Simulation summary

compound & symmetry & case & method & remark & result \\
\hline
aqueous cleavage of the Si-Si bond of SiF-Si at a corner of a ten-atom cage cut from silicon and capped with H, as on a (111) face (a cluster model of silicon) by water & - & extra explicit H2O: 3, medium: pure water, mechanism: associative & PBE0-D3(BJ)/SMD//B3LYP-D4 & this method missed its lab check; the change with temperature is unreliable; a lower path may exist & log10 of the reaction rate per bond in 1/s from the Eyring equation for pure water at 80 °C -4.1; log10 of the reaction rate per bond in 1/s from the Eyring equation for pure water at 160 °C -2.4 \\
amorphous SiO2 with 4.1 F per nm² & - & ligand transfer F* + Al(CH3)3 → CH3* + AlF(CH3)2, which hands CH3 to a top Si atom (originally bonded to 3 O and 1 F), 1.45 nm² cell & transition-state theory on ωB97M-V//r²SCAN+rVV10 & r2SCAN+rVV10 missed its lab check on barriers; one patch of a glass that a learned potential made & lg(r/s⁻¹) per free surface site at 150 °C, starting from the gas at a pressure of 1 Torr -5.0; lg(r/s⁻¹) per free surface site at 250 °C, starting from the gas at a pressure of 1 Torr -4.2; lg(r/s⁻¹) per free surface site at 350 °C, starting from the gas at a pressure of 1 Torr -3.7; log10 of the surface reaction rate constant in s⁻¹ at 150 °C, from the adsorbed state -0.4; log10 of the surface reaction rate constant in s⁻¹ at 250 °C, from the adsorbed state 1.7; log10 of the surface reaction rate constant in s⁻¹ at 350 °C, from the adsorbed state 3.1 \\
gaseous ScF2 & - & name: scandium difluoride & ωB97M-V without VV10//ωB97X-D3(BJ) & not checked against measurements & electronic contribution to the mean static polarizability 12.2 Å3 \\
hydroxylated m-ZrO$_{2}$(-111) slab carrying 4.5 bridging OH per nm² & - & reaction [C4H9O]* + Ru(tmm)(CO)3 → [C4H9O]Ru(tmm)(CO)2* + CO (Ru(tmm)(CO)3 = tricarbonyl(trimethylenemethane)ruthenium) at a full inhibitor layer of butanal (bound by butanal + H* → C4H9O*; 3.0 per nm²), surface cell area 1.33 nm² & optB88-vdW//r²SCAN+rVV10 & not checked against measurements & reaction energy before product desorption, relative to the separated reactants 1.32 eV \\
H⁺ bound to O at the 180° (010) domain wall in orthorhombic Pca2_1 HfO$_{2}$ & - & with the tetragonal pattern reversed and the polar layers in register, which is locally Pbca, charge +1, defect at (0.25, 0.75, 0.25) of the non-polar parent's cell, 3-fold O site, one defect per 53 Å² of wall, wall moving with oxygen staying in its cation tetrahedron & PBEsol on r²SCAN+rVV10 geometries & not checked against measurements & E$_{b}$ of the pristine domain wall (same wall area) 1.937 eV \\
TiC & Fm-3m & Cu migration by the vacancy mechanism, on Ti's site, paired with a vacancy of Ti & PBEsol on r²SCAN geometries & not checked against measurements & solute–vacancy binding energy (positive = attractive) 2.00 eV \\
bare TiN (100) substrate & - & S atom (in CH3O2S; bonded to 2 O and C) of reacted MeSO3H (split into CH3O2S (on Ti) and OH (on Ti)), adsorbate coverage of 0.86 per nm² & PBEsol ΔSCF on r²SCAN+rVV10 geometries & its lab check passed, but had no case like this; other products may be lower & Fermi-referenced S 2p3/2 XPS binding energy calibrated to a single measured peak 166.74 eV \\
[Sn(OH)$_{4}$(H$_{2}$O)$_{2}$](aq) + C$_{2}$H$_{2}$O$_{4}$ ⇌ [Sn(C$_{2}$O$_{4}$)(OH)$_{2}$(H$_{2}$O)$_{2}$](aq) + 2 H$_{2}$O & - & ligand, in any protonation state: oxalate & ωB97M-V/SMD//B3LYP-D4 with no outer waters & not checked against measurements, and ωB97M-V/SMD's mean absolute error on binding constants is 8.1 log units & decadic logarithm of K$_{eq}$ at 25 °C 10.6; Δ$_{r}$G° at 25 °C -60.4 kJ/mol \\
single Co adatom on suspended graphene containing a H-passivated divacancy, one H on each of its 4 edge atoms & - & - & r²SCAN+rVV10 & not checked against measurements; a trap on the path costs more to leave; assumes that the spin changes freely & barrier to cross the sheet from its landing position 0.72 eV \\
amorphous oxide of Ga and Zn in the atomic ratio 1:1 & - & O atom (neighbours Ga at 1.90 Å (which has 3 O), Zn at 1.93 Å (3 O), Zn at 2.03 Å (4 O), Zn at 2.22 Å (6 O); 2.54 Å from the defect) at an O vacancy (charge +1; the missing O was bonded to 2 Ga and 2 Zn; nearest metals Ga at 1.8 Å, Ga at 1.8 Å, Zn at 2.3 Å, Zn at 2.4 Å and Zn at 3.5 Å) & r²SCAN & not checked against measurements; a learned potential made the glass; this form is never the stable one in HSE06 & ¹⁷O isotropic hfcc -78.0 MHz; smallest-magnitude principal value of the ¹⁷O hyperfine tensor -61.0 MHz; intermediate-magnitude principal component of the oxygen-17 hyperfine interaction -62.0 MHz; largest-magnitude ¹⁷O A-tensor principal component -110 MHz \\
amorphous oxide with a metal composition of In:Ga:Zn = 1:4:1 & - & O vacancy (charge +1; the missing O was bonded to 3 Ga; nearest metals Ga at 1.7 Å, Ga at 2.1 Å, Ga at 2.4 Å, Ga at 3.4 Å and In at 3.6 Å) & HSE06 on r²SCAN geometries & not checked against measurements; a learned potential made the glass; this form is never the stable one in HSE06 & In, Ga and H hyperfine-induced ESR width (SD of the full spectrum about its centre) 52.4 mT; second-moment width √M$_{2}$ of the full In, Ga and H ESR hyperfine envelope omitting the nucleus with the largest share of M$_{2}$ 33.5 mT; PR_spin (fraction of cell, ≈170 atoms) 0.044 \\
pristine (110) facet of Mo & - & ordered monolayer of the amine C12H27N (R-NH2 → RNH2*, R = dodecyl), surface density 4.09 molecules per nm², 2 in each cell & rev-vdW-DF2 & not checked against measurements & reaction energy per molecule relative to the uncoated surface and gas-phase molecules (negative = favorable) -1.98 eV; grafting energy per unit area from the vapour onto the ungrafted surface (negative = favourable) -8.1 eV/nm²; work function of the bare surface 4.84 eV \\
reduced-density amorphous InGaZnO$_{4}$ (ρ = 5.53 g cm⁻³) & - & In atom (bonded to 6 O at 2.05 to 2.42 Å), no defects, quench #8 & HSE06 on r²SCAN geometries & such values missed their lab check, which had only other elements; a learned potential made the glass & indium-115 quadrupolar coupling C_Q -215 MHz \\
amorphous Al$_{2}$O$_{3}$ with one added Bi atom & - & q = +3, average of the lowest-energy sites of the cells & r²SCAN & this method missed its lab check; a learned potential made the glass & first-neighbour distance of the Bi atom 2.18 Å \\
monoclinic HfO$_{2}$ (P21/c) alloyed with Al and Nb at 6.25% and 6.25% of the metal sites, respectively & - & zero pressure, one Hf$_{28}$Al$_{2}$Nb$_{2}$O$_{64}$ SQS & r²SCAN & not checked against measurements & relative energy with respect to the ferroelectric Pca2_1 phase -61.0 meV per formula unit \\
gas-phase dissociation SiHEt → SiH + C2H5 & - & - & ωB97M-V//ωB97X-D3(BJ) & not checked against measurements & dissociation energy at 0 K 3.00 eV \\
hexagonal vanadium disilicide (VSi$_{2}$) & P6$_{2}$22 & freestanding (0001) thin film (t = 0.21 nm), conduction along [10-10] at 300 K, thickness of 1 atomic plane & r²SCAN & not checked against measurements; magnetic here, unlike the bulk, perhaps spuriously & ballistic conductance normalised to width 3.85 G₀/nm; G$_{ballistic}$/A 1.42 ×10¹⁵ S/m²; ballistic conductance per unit area normalised by its bulk value 3.53; σ/σ$_{bulk}$ in the constant relaxation time approximation with τ = τ$_{bulk}$ 13.4; majority-spin fraction of the ballistic conductance 40 % \\
MgO (rock salt) & - & (111)-oriented film, in-plane lattice constants fixed to those of NbN, space group R-3m & PBEsol & not checked against measurements & lowest Γ-point optical phonon frequency (16-atom cell, no LO-TO splitting) 228 1/cm; maximum zone-center optical frequency ω$_{max}$ for the 16-atom cell excluding LO-TO splitting 520 1/cm \\
SiFN(CH$_{3}$)$_{2}$_ads → SiN(CH$_{3}$)$_{2}$_ads + F_ads on silicon-terminated NiSi$_{2}$(111) & - & - & r²SCAN+rVV10//rev-vdW-DF2 & not checked against measurements & reaction energy with each species adsorbed separately -0.12 eV \\
amorphous oxide with a metal composition of In:Ga:Zn = 10:1:1 & - & H atom (neighbours In at 1.90 Å (which has 5 O), In at 2.25 Å (4 O); nearest O at 2.71 and 2.80 Å) at an O vacancy holding one H (charge +1; as H on metal; the missing O was bonded to 3 In; nearest metals In at 2.1 Å, In at 2.3 Å, In at 2.4 Å, In at 2.9 Å and Zn at 3.2 Å) & HSE06 on r²SCAN geometries & such values missed their lab check, which had only other elements; a learned potential made the glass & C_Q (e²qQ/h) of ²H 0.033 MHz; electric field gradient asymmetry parameter 0.65 \\
Si nitride Si-N scission by H$_{2}$SO$_{4}$ (Si(NHSiH$_{3}$)$_{2}$(OH)-NHSiH$_{3}$ cluster, aqueous phase) & - & microsolvated by 3 additional H2O, c(preassociated etchant) = 1 mol/L, associative path & r²SCAN-D4/SMD//B3LYP-D4 & this method missed its lab check; the change with temperature is unreliable; ωB97M-V's Si-N barriers are far below those from measured etch rates & lg(k/s⁻¹) per bond from Eyring theory at 80 °C and c(preassociated etchant) = 1 mol/L 7.5; lg(k/s⁻¹) per bond from Eyring theory at 160 °C and c(preassociated etchant) = 1 mol/L 6.6 \\
the gas-phase ion-pair formation e⁻ + ZrCl3(OCH2CF3) → ZrCl3⁺ + OCH2CF3⁻ + e⁻ & - & - & PBE0-D3(BJ)//ωB97X-D3(BJ) & not checked against measurements & thermodynamic energy threshold E$_{thr}$ at 0 K 10.31 eV \\
H interstitial in amorphous Ga-Zn-O (Ga:Zn = 5:1) & - & mean over 9 sampled sites with 2 Ga nearby & HSE06 & a learned potential made the glass; not checked against measurements & lowest E$_{m}$ for one H jump from metal to metal, charge -1 0.67 eV \\
the aqueous cleavage of the Si-N bond of Si(NH2)2(OH)-NHSiH3 (a cluster model of silicon nitride) by H2PO4⁻ & - & 3 further explicit waters, etchant at 1 mol/L, associative path & PBE0-D3(BJ)/SMD//B3LYP-D4 & this method missed its lab check; the vibrations don't confirm a saddle & Gibbs energy ΔG of the Si–N bond-breaking transition state TS3 at 25 °C referenced to infinitely separated reactants -2.2 kJ/mol \\
diamond cubic silicon & - & Y$_{\mathrm{i}}$ center, lowest-energy configuration for each charge state & DD-r²SCAN & the spin is unsure & isotropic elastic dipole in charge state 0 (positive for lattice expansion) 12.9 eV \\
La+P co-substituted HfO$_{2}$ with the tetragonal P42/nmc structure (cation-site fractions: 9.38% La, 9.38% P) & - & zero pressure, one Hf$_{26}$La$_{3}$P$_{3}$O$_{64}$ SQS & r²SCAN+rVV10 & the tetragonal cell is distorted, and is tetragonal only on average & mean Bader net atomic charge on lanthanum 2.17 e; mean Bader net atomic charge on hafnium 2.73 e; mean Bader net atomic charge on phosphorus 3.87 e; mean Bader net atomic charge on oxygen -1.39 e \\
aqueous oxidation of the Si-Si bond of SiH2(SiH3)-SiH3 (a cluster model of silicon) by H2O2 with H3O⁺ & - & microsolvated by 3 additional waters, 1 M etchant with its components preassociated, oxidation in a single step & ωB97M-V/SMD//B3LYP-D4 & this method missed its lab check; probably too high, as this functional overestimates saddles with a long O-O bond & electronic energy of the transition state relative to the separated reactants (2 Si-O bonds form, Si-Si breaks, O-O breaks and 2 H transfers) 97.4 kJ/mol \\
interstitial H in amorphous In-Ga-Zn oxide (In:Ga:Zn = 1:3:6) & - & Fermi level at the conduction band minimum, against ½H2 & DD-PBE0 & a learned potential made the glass; the activation energy is too high, to judge by measurements & σ(E$_{f}$,min + E$_{m}$,LR) over samples, q = +1 0.09 eV \\
the gas-phase dissociative ionization e⁻ + CrOBr2 → CrOBr + Br⁺ + 2 e⁻ & - & - & ωB97M-V//ωB97X-D3(BJ) & not checked against measurements & thermodynamic energy threshold E$_{thr}$ at 0 K 14.55 eV \\
gas-phase reaction VO(OiPr)3 → V(O)H(OiPr)2 + Me2CO & - & - & transition-state theory on ωB97M(2)//PBE0-D3(BJ) & not checked against measurements & common logarithm of the unimolecular rate coefficient in the high-pressure limit (s⁻¹), 200 °C -7.8; common logarithm of the unimolecular rate coefficient in the high-pressure limit (s⁻¹), 300 °C -3.9; common logarithm of the unimolecular rate coefficient in the high-pressure limit (s⁻¹), 400 °C -1.1 \\
rutile polymorph of TiO$_{2}$ & - & (110) film at +3% biaxial strain, space group Ima2, the ideal rutile cell's axes a ≤ b, single domain at 0 K and fixed strain & r²SCAN+rVV10 with PBEsol's Born charges and ε∞ & this method missed its lab check; the cell is polar, so this may be a frozen ferroelectric's response; undoped rutile TiO2 comes out much too soft & smallest principal value of the zero-frequency dielectric tensor 103; intermediate principal static dielectric constant 134; static relative permittivity ε$_{r}$ (maximum principal value) 313 \\
Al$_{2}$O$_{3}$ film on the Si(001) substrate & - & O atom (bonded to 2 Al at 1.69 to 1.71 Å with an angle of 121°; 2.5 Å into the amorphous Al2O3 from the interface) in a stack & HSE06 ΔSCF & atoms' shifts narrowly missed their lab check; one small model of the interface & O 1s core-electron binding energy shift (ΔCEBE), with the a-Al$_{2}$O$_{3}$ interior average set to zero -1.16 eV \\